First-principles data

Calculations on Bi4PdRh in P2/m with HSE06 (remark: doubtful: the cell and its end members may not have kept one structure) yield a ΔH_mix relative to Bi2Pd (I4/mmm) and Bi2Rh (I4/mmm) of -20.16 meV atom⁻¹.